Computed values

crystal & symmetry & case & method & remark & result \\
\hline
gas-phase reaction WOCl4(NCMe) → WOCl4 + MeCN & - & NCMe: acetonitrile & CCSD(T)//PBE0-D3(BJ) & - & DH_298 (bond dissociation enthalpy) 64.3 kJ/mol \\
gaseous BS⁺ & - & triplet, cation of: boron monosulfide & ωB97X-D3(BJ) & - & net Hirshfeld charge on the B atom 0.55 e; net Hirshfeld charge on the S atom 0.45 e; Hirshfeld spin population on the B atom 1.07; Hirshfeld spin population on the S atom 0.93 \\
vacant O site near the boundary between non-crystalline HfO$_2$ and non-crystalline In$_2$O$_3$ & - & 1.0 Å into the amorphous HfO2 from interface 1 & HSE06 & one site in one model; shallow levels aren't counted; a lower structure may be missing & stable charge state q for any E$_F$ in the a-In$_2$O$_3$ gap 2 e \\
CH$_3$CH$_2$CH$_2$* → CH$_3$CHCH$_2$* + H* on Ru(10-11) & - & - & rev-vdW-DF2 & this method missed its lab check & reaction barrier measured from the adsorbed reactant 0.18 eV \\
pristine NiSi(010) in the Pnma setting with b as the smallest lattice parameter & - & surface Ni atom (bonded to 6 Si, and to N of the adsorbate; 1.7 Å below the adsorbate-free surface's top heavy atom) beside adsorbed atomic N, coverage 0.89 per nm² & RPBE ΔSCF on r²SCAN+rVV10 geometries & its lab check passed, but had no case like this; the thin slab distorts; the surface is metastable, as it has a lower form & Ni 2p3/2 binding energy shift relative to the substrate peak -0.40 eV \\
GaSb & No. 216 & Zn_Ga at the (110) APB, charge -1 & PBEsol on rescaled r²SCAN geometries (VASP) & not checked against measurements & E$_{seg}$ at the site nearest the fault plane, negative for binding 0.164 eV; ΔE$_{seg}$ (most favorable site near the fault, negative = segregation favored) -0.021 eV \\
surface reaction cyclo[CH(O)CHCHCHCHCH](ads) → cyclo[CCHCHCH(O)CHCH](ads) + H(ads) on Mo(110) & - & - & rev-vdW-DF2 & this method missed its lab check & reaction barrier measured from the adsorbed reactant 1.04 eV \\
O_i in amorphous InGaZnO$_4$ & - & at a site where it rests at charge 0 as a peroxide ion, with O bonded to In at 2.15 Å, Ga at 2.20 Å, In at 2.30 Å, and O bonded to Ga at 1.95 Å, Zn at 2.13 Å & DD-PBE0 & a learned potential made the glass; not checked against measurements, and a related check on crystals missed; a single hole may be bound too weakly; one site in one model; includes a lasting rearrangement of the glass & (0/-) acceptor level below the conduction band 0.29 eV; (-/2-) double acceptor level below the conduction band 1.89 eV; (0/-) acceptor level above the valence band 3.06 eV; (-/2-) double acceptor level above the valence band 1.46 eV \\
alpha-quartz SiO2 & P3221 & vanadium (V, which isn't a vacancy) on Si's site, in its lowest form at each charge & DD-r²SCAN & the supercell may bias an open shell's anisotropy; not checked against measurements & biaxial strain coefficient of the formation energy, (001) plane, tensile strain positive, charge state q = 0 -53 meV/%; strain derivative of the defect formation energy for uniaxial stress along [100] (tensile strain positive), charge state 0, minimum over defect orientations -34 meV/%; rate of change of the formation energy with uniaxial-stress tensile strain along [100], q = 0, highest value over orientations 1 meV/% \\
Si$_{0.5}$Ge$_{0.5}$(100)-(2×1) slab with one Cl adsorbed on each atom of the surface dimers & - & reaction BCl3 → BCl2* + Cl* (with further changes of bonds, opening one of the surface's Si-Ge bonds), 1.22 nm² cell & rev-vdW-DF2//r²SCAN+rVV10 & r2SCAN+rVV10 missed its lab check on barriers; one random arrangement of the alloy & activation energy from the adsorbed state 1.71 eV; TS energy relative to separated reactants 1.48 eV \\
amorphous HfO$_2$ surface bearing 6.7 OH groups per nm² & - & reaction O-H* + MoF6 → O-MoF5* + HF (with that O pulled off the surface), 1.19 nm² cell & HSE06-D3(BJ)//r²SCAN+rVV10 & not checked against measurements; one patch of a glass that a learned potential made; other bonds change too & final-state energy with products adsorbed, relative to reactants at infinite separation -2.33 eV; ΔE, separated reactants → separated products -1.60 eV; desorption energy E$_{des}$ of the gas-phase product 0.73 eV \\
CH$_3$C(CH$_2$)CH$_3$(ads) → CH$_3$C(CH$_2$)CH$_2$(ads) + H(ads) on Si-terminated tetragonal WSi$_2$(112) & - & - & rev-vdW-DF2 & - & r(C···H) of the scissile bond in the transition structure 1.38 Å; imaginary frequency of the transition state (magnitude, rigid slab) 861 1/cm; Q$_{ads}$^TS (Bader, net) -0.58 e; ZPE(TS) − ZPE(reactant state) -0.17 eV \\
aqueous [Pt(NH3)2(H2O)2]²⁺ & - & square planar, singlet & ωB97M-V/SMD//B3LYP-D4 with no outer waters & - & platinum–ammonia Wiberg bond order 0.52; Pt–OH2 Wiberg bond index 0.30 \\
Bi4 cluster on Co(0001) & - & lowest form found, unreacted with the surface & RPBE & the same calculation in r2SCAN+rVV10 missed its lab check; a larger cell may hold a lower, longer shape & E$_b$ = [n E$_{adatom}$/slab − E$_{cluster}$/slab − (n − 1) E$_{slab}$]/n 0.12 eV; adatom detachment energy (one atom, final state an isolated adatom) 0.11 eV; average energy per atom needed to remove all atoms of the cluster from the surface to vacuum as free atoms 3.09 eV; fragmentation energy into adsorbed clusters of 2 and 2 atoms 0.04 eV \\
the gas-phase ion-pair formation e⁻ + VO(OMe)2 → VO(OMe)⁻ + OCH3⁺ (rearranged) + e⁻ & - & - & ωB97M-V//ωB97X-D3(BJ) & not checked against measurements; unsure, as CCSD(T) disagrees & 0 K thermochemical limit for the reaction 10.05 eV \\
cleavage of hydrogen from surface-bound CH$_3$CH(CH$_3$)NCHCH$_3$, with CH$_3$CH(CH$_3$)NCCH$_3$ and H both staying adsorbed, on CoSi$_2$(111) terminated by silicon & - & - & r²SCAN+rVV10//rev-vdW-DF2 & the same calculation in rev-vdW-DF2 missed its lab check; the barrier may be too low, as DFT didn't follow the whole path & reaction barrier measured from the adsorbed reactant 0.43 eV; transition-state energy relative to the gas-phase reactant -1.07 eV \\